Simulation summary

- polar orthorhombic (Pca21) HfO2 with Si on 3.12% of the cation sites and Sn on 3.12% of the cation sites, stress-free, one quasi-random Hf30SiSnO64 cell, uniform polarization reversal with oxygen crossing the cation planes, through Pbcm: r2SCAN+rVV10 (remark: this method missed its lab check; real films switch at far lower fields) intrinsic coercive field from the path's steepest slope (forward) 20.1 MV/cm, intrinsic coercive field from the path's steepest slope (backward) 20.0 MV/cm
- wurtzite GaN co-doped with Mg (16.7% of cation sites) and Hf (16.7% of cation sites), film orientation (0001), biaxial strain +2%, one Ga$_{32}$Mg$_{8}$Hf$_{8}$N$_{48}$ SQS, switching path: uniform, via layered hexagonal: LDA (remark: the same calculation in r2SCAN+rVV10 missed its lab check; real films switch at far lower fields) intrinsic coercive field from the path's steepest slope (forward) 20.4 MV/cm, intrinsic coercive field from the path's steepest slope (backward) 20.6 MV/cm